Computed values

| formula | functional | remark | result |
|---|---|---|---|
| face-centered cubic Ag(111)/monoclinic InTaO4(010) | r2SCAN+rVV10 | - | minimum atom–atom distance between film and substrate 2.32 Å; potential step due to the interface dipole -0.339 eV |
| NiGe/AlP(110) | r²SCAN | - | interface energy per unit area 1.25 J/m^2 |
| Pm-3m BaZrO3(100) on P42/ncm AuBr(001) | r2SCAN+rVV10 with HSE06 band edges | - | Ev(BaZrO3) - Ev(AuBr) -0.105 eV; Ec(BaZrO3) - Ec(AuBr) 2.07 eV |
| B1 MgO(100)/orthorhombic ThS2(100) | r2SCAN+rVV10 | - | work per unit area to separate the interface into two free surfaces 0.296 J/m^2; minimum atom–atom distance between film and substrate 2.75 Å; potential step due to the interface dipole -0.132 eV |
| rhombohedral CdCl2(0001)/cubic GaAs(111)B interface | r2SCAN+rVV10 with HSE06 band edges | - | Ev(CdCl2) - Ev(GaAs) -4.39 eV; Ec(CdCl2) - Ec(GaAs) -0.832 eV |
| PbZrO3/Y0.5La0.5ScO3 heterojunction grown on LaScO3(001) | a dielectric-dependent hybrid with spin–orbit coupling | - | Ev(PbZrO3) - Ev(La0.5Y0.5ScO3) 0.805 eV; computed band gap of PbZrO3 3.41 eV; computed band gap of Y0.5La0.5ScO3 6.18 eV |
| Ba impurity in Al at T = 900 K | r²SCAN | - | grain boundary segregation free energy -2.14 eV; most negative segregation energy -3.55 eV; volume change per dissolved impurity atom 32.8 Å3 |
| cubic HfN(100)/scheelite-type CaWO4(001) | r2SCAN+rVV10 | this method failed a lab check: work of separation | work per unit area to separate the interface into two free surfaces 1.66 J/m^2 |
| Ccce AuSn4(110) on I-42m Zr3GeO8(101) | r2SCAN+rVV10 with HSE06 band edges | this method failed a lab check: a barrier's change between two metals on one substrate | n-type barrier height 1.80 eV; p-type barrier height 3.92 eV |
| A15 W(111)/orthorhombic Y4C5(100) | r2SCAN+rVV10 | - | work per unit area to separate the interface into two free surfaces 2.97 J/m^2; minimum atom–atom distance between film and substrate 2.02 Å; contact potential difference 0.908 eV |
| TiO2(101) (anatase type)–Cu(001) interface | r2SCAN+rVV10 | - | interface distance d_int 1.76 Å |
| tetragonal GeO2(100)/cubic RbI(110) | r2SCAN+rVV10 | - | work per unit area to separate the interface into two free surfaces 0.356 J/m^2; minimum atom–atom distance between film and substrate 2.86 Å; potential step due to the interface dipole 1.55 eV |